DFT results

Task: estimate the r²SCAN result for Zr2Rh (I4/mcm).
Answer: net magnetic moment μ 0.00 μB/atom